{"formula": "AlMgBa", "sg": "I4/mmm", "case": "+2% uniaxial strain along [110], other dimensions held", "xc": "DFT-HSE06", "calculated bandgap [eV]": 0.00}
{"formula": "In2CuAsSe2", "sg": "I-4m2", "xc": "DFT-HSE06", "calculated bandgap [eV]": 0.48}